According to r2SCAN meta-GGA, a (01-12)-oriented surface of Ba3CaIr2O9 (barium calcium iridium oxide) (P-3m1) (half a layer of O termination above BaIr) has a tensile surface stress averaged over directions of 0.3 N/m.
According to r²SCAN with HSE06 band edges, a missing B atom in α-lanthanum metaborate (site 4e, (x, y, z) = (0, 0.78, 0.25), μ limit with the lowest defect E_form) (remark: further charges may be stable) has a formation energy with Fermi level at valence band top (charge -3) of 11.44 eV.